First-principles data

Compound	System	Functional	Remark	Core-level C 1s binding-energy shift (relative to C bonded to 2 H, C and Zn in gaseous ZnEt2) [eV]	Initial-state part of the C 1s shift (relative to C bonded to 2 H, C and Zn in gaseous ZnEt2) [eV]	Final-state (screening) part of the C 1s shift (relative to C bonded to 2 H, C and Zn in gaseous ZnEt2) [eV]
bare (010) β-Ga$_{2}$O$_{3}$	C atom (in C2H5; bonded to 2 H and C, and to Ga of the surface) of reacted ZnEt2 (split into C2H5Zn (on Ga and O) and C2H5 (on Ga)), coverage 0.73 × 10¹⁴ cm⁻²	r²SCAN ΔSCF on r²SCAN+rVV10 geometries	not checked against measurements; the surface is metastable, as it has a lower form; other products may be lower	0.01	1.18	-1.17